Computed values

| crystal | case | method | remark | quadrupole coupling C_Q of ⁷¹Ga [MHz] |
|---|---|---|---|---|
| amorphous indium-gallium oxide (1:2 In:Ga) | Ga atom (bonded to 4 O; 2.88 Å from the defect) at interstitial H (charge -1; as H on metal; nearest metals Ga at 1.6 Å, Ga at 1.8 Å, Ga at 2.9 Å, Ga at 3.1 Å and In at 3.2 Å) | LAK on r2SCAN geometries | such values missed their lab check; a learned potential made the glass; usually not the lowest form at this charge; includes a lasting rearrangement of the glass; the sign means little, as η is near 1 | -7.9 |
| amorphous Ga-Zn oxide (Ga:Zn = 5:1) | Ga atom (bonded to 5 O; to 6 O without the defect; 3.30 Å from the defect) at an O vacancy (charge 0; the missing O was bonded to 3 Ga; nearest metals Ga at 1.4 Å, Ga at 1.6 Å, Ga at 2.6 Å, Ga at 3.3 Å and Ga at 3.3 Å) | LAK on r2SCAN geometries | such values missed their lab check; a learned potential made the glass; includes a lasting rearrangement of the glass; the sign means little, as η is near 1 | 21.6 |